Computed values

Compound & Symmetry & Case & Functional & Remark & Result \\
\hline
TaNi2 & I4/mmm & r2SCAN structure & r²SCAN+SOC & the lattice has imaginary phonons at 295 K in one or more functionals & specific Sharvin conductance, (001) plane 0.480 ×10¹⁵ S/m²; specific Sharvin conductance, (100) plane 0.554 ×10¹⁵ S/m²; specific Sharvin conductance, (110) plane 0.609 ×10¹⁵ S/m²; specific Sharvin conductance, (101) plane 0.552 ×10¹⁵ S/m²; specific Sharvin conductance, (111) plane 0.601 ×10¹⁵ S/m² \\
MnP-type platinum monosilicide & - & - & DFT (r2SCAN) & not checked against measurements; the lattice has imaginary phonons at 295 K in one or more functionals & specific Sharvin conductance, (001) plane 0.399 ×10¹⁵ S/m²; specific Sharvin conductance, (100) plane 0.456 ×10¹⁵ S/m²; specific Sharvin conductance, (010) plane 0.430 ×10¹⁵ S/m²; specific Sharvin conductance, (110) plane 0.439 ×10¹⁵ S/m²; specific Sharvin conductance, (101) plane 0.454 ×10¹⁵ S/m²; specific Sharvin conductance, (011) plane 0.437 ×10¹⁵ S/m² \\
LaAuIn & P-62m & r2SCAN structure & r²SCAN+SOC & - & specific Sharvin conductance, (0001) plane 0.365 ×10¹⁵ S/m²; specific Sharvin conductance, (10$\bar{1}$0) plane 0.182 ×10¹⁵ S/m²; specific Sharvin conductance, (11$\bar{2}$0) plane 0.181 ×10¹⁵ S/m²; specific Sharvin conductance, (10$\bar{1}$1) plane 0.330 ×10¹⁵ S/m² \\
LiGa & Fd-3m & r2SCAN structure & DFT-PBEsol & - & specific Sharvin conductance, (001) plane 0.187 ×10¹⁵ S/m²; specific Sharvin conductance, (110) plane 0.183 ×10¹⁵ S/m²; specific Sharvin conductance, (111) plane 0.177 ×10¹⁵ S/m² \\
orthorhombic Au$_{2}$Ga & Cmc2$_{1}$ & r2SCAN cell and atomic positions, with b > c > a & DFT (r2SCAN) & - & specific Sharvin conductance, (111) plane 0.311 ×10¹⁵ S/m² \\
hexagonal SrHg$_{3}$ & P6$_{3}$/mmc & crystal structure from r2SCAN & DFT (r2SCAN) & - & specific Sharvin conductance, (0001) plane 0.595 ×10¹⁵ S/m²; specific Sharvin conductance, (10$\bar{1}$0) plane 0.486 ×10¹⁵ S/m²; specific Sharvin conductance, (11$\bar{2}$0) plane 0.500 ×10¹⁵ S/m²; specific Sharvin conductance, (10$\bar{1}$1) plane 0.560 ×10¹⁵ S/m² \\
TiIr & P4/mmm & r2SCAN structure & DFT (r2SCAN) & the lattice has imaginary phonons at 295 K in one or more functionals & specific Sharvin conductance, (001) plane 1.19 ×10¹⁵ S/m²; specific Sharvin conductance, (100) plane 0.930 ×10¹⁵ S/m²; specific Sharvin conductance, (110) plane 0.947 ×10¹⁵ S/m²; specific Sharvin conductance, (101) plane 1.16 ×10¹⁵ S/m²; specific Sharvin conductance, (111) plane 1.12 ×10¹⁵ S/m² \\
PtTe2 & P-3m1 & r2SCAN structure & LAK & without dispersion, so weakly bound layers or chains may lie too far apart & specific Sharvin conductance, (0001) plane 0.313 ×10¹⁵ S/m²; specific Sharvin conductance, (10$\bar{1}$0) plane 0.281 ×10¹⁵ S/m²; specific Sharvin conductance, (11$\bar{2}$0) plane 0.284 ×10¹⁵ S/m²; specific Sharvin conductance, (10$\bar{1}$1) plane 0.287 ×10¹⁵ S/m² \\
antifluorite Rh$_{2}$As & - & - & DFT-PBEsol & not checked against measurements & specific Sharvin conductance, (001) plane 0.753 ×10¹⁵ S/m²; specific Sharvin conductance, (110) plane 0.719 ×10¹⁵ S/m²; specific Sharvin conductance, (111) plane 0.731 ×10¹⁵ S/m²; orientation-averaged ballistic conductance per unit area 0.732 ×10¹⁵ S/m² \\
La3V2N6 & I4/mmm & r2SCAN structure & r²SCAN+SOC & - & specific Sharvin conductance, (001) plane 0.0653 ×10¹⁵ S/m²; specific Sharvin conductance, (100) plane 0.284 ×10¹⁵ S/m²; specific Sharvin conductance, (110) plane 0.301 ×10¹⁵ S/m²; specific Sharvin conductance, (101) plane 0.279 ×10¹⁵ S/m²; specific Sharvin conductance, (111) plane 0.298 ×10¹⁵ S/m² \\
hexagonal BaAg$_{5}$ & P6/mmm & crystal structure from r2SCAN & LAK & - & specific Sharvin conductance, (0001) plane 0.676 ×10¹⁵ S/m²; specific Sharvin conductance, (10$\bar{1}$0) plane 0.371 ×10¹⁵ S/m²; specific Sharvin conductance, (11$\bar{2}$0) plane 0.390 ×10¹⁵ S/m²; specific Sharvin conductance, (10$\bar{1}$1) plane 0.580 ×10¹⁵ S/m² \\
tetragonal LaCu$_{2}$Sn$_{2}$ & P4/nmm & crystal structure from r2SCAN & LAK & - & specific Sharvin conductance, (001) plane 0.332 ×10¹⁵ S/m²; specific Sharvin conductance, (100) plane 0.478 ×10¹⁵ S/m²; specific Sharvin conductance, (110) plane 0.459 ×10¹⁵ S/m²; specific Sharvin conductance, (101) plane 0.466 ×10¹⁵ S/m²; specific Sharvin conductance, (111) plane 0.452 ×10¹⁵ S/m² \\
cubic Sr$_{2}$Rh & Fm$\bar{3}$m & crystal structure from r2SCAN & LAK & the lattice has imaginary phonons at 295 K in one or more functionals & specific Sharvin conductance, (001) plane 0.416 ×10¹⁵ S/m²; specific Sharvin conductance, (110) plane 0.450 ×10¹⁵ S/m²; specific Sharvin conductance, (111) plane 0.470 ×10¹⁵ S/m² \\
half-Heusler MgPdSb & - & crystal structure from r2SCAN & DFT (r2SCAN) & - & specific Sharvin conductance, (001) plane 0.653 ×10¹⁵ S/m²; specific Sharvin conductance, (110) plane 0.641 ×10¹⁵ S/m²; specific Sharvin conductance, (111) plane 0.675 ×10¹⁵ S/m² \\
orthorhombic TaSn$_{2}$ & Fddd & relaxed using the r2SCAN functional, a the shortest axis and c the longest & LAK & - & specific Sharvin conductance, (001) plane 0.331 ×10¹⁵ S/m²; specific Sharvin conductance, (100) plane 0.397 ×10¹⁵ S/m²; specific Sharvin conductance, (010) plane 0.443 ×10¹⁵ S/m²; specific Sharvin conductance, (110) plane 0.413 ×10¹⁵ S/m²; specific Sharvin conductance, (101) plane 0.390 ×10¹⁵ S/m²; specific Sharvin conductance, (011) plane 0.436 ×10¹⁵ S/m² \\
TiP2 & Pnma & r2SCAN structure, axes b < a < c & hybrid DFT (HSE06) & - & specific Sharvin conductance, (001) plane 0.109 ×10¹⁵ S/m²; specific Sharvin conductance, (100) plane 0.182 ×10¹⁵ S/m²; specific Sharvin conductance, (010) plane 0.192 ×10¹⁵ S/m²; specific Sharvin conductance, (110) plane 0.196 ×10¹⁵ S/m²; specific Sharvin conductance, (101) plane 0.167 ×10¹⁵ S/m²; specific Sharvin conductance, (011) plane 0.183 ×10¹⁵ S/m² \\